First-principles data

Task: estimate the PBEsol on HSE06 geometries result for yttrium replacing zirconium neighboring phosphorus replacing silicon in zircon-type ZrSiO4 (charge +1, spin 1/2, about Cs symmetry, nucleus: Zr with 8 O at 2.06 to 2.28 Å, 2.28 Å from the atom with the most spin) (remark: the isotropic part lacks core polarization).
Answer: b(⁹¹Zr) (axial hf coupling, A∥ = a + 2b) 0.17 MHz

Q: What does DD-PBE0 on HSE06 geometries give for an oxygen interstitial neighboring hafnium replacing zirconium in monoclinic zirconia (P2_1/c) (charge -1, spin 1/2, about C1 symmetry, nucleus: Zr with 8 O at 2.07 to 2.36 Å, 2.21 Å from the atom with the most spin) (remark: this charge is never the stable one; the isotropic part lacks core polarization)?
A: The b(⁹¹Zr) (axial hf coupling, A∥ = a + 2b) is 0.45 MHz.

Task: estimate the DD-PBE0 on HSE06 geometries result for La on Hf's site next to La on Zr's site in HfZrO4 (Pc) (polar orthorhombic phase, Hf and Zr in alternate (001) planes, charge -1, spin 1/2, about C1 symmetry, nucleus: Zr with 7 O at 2.03 to 2.26 Å, 2.26 Å from the atom with the most spin) (remark: this charge is never the stable one; the defect's images may have set the spin's place; the isotropic part lacks core polarization).
Answer: b(⁹¹Zr) (axial hf coupling, A∥ = a + 2b) -0.52 MHz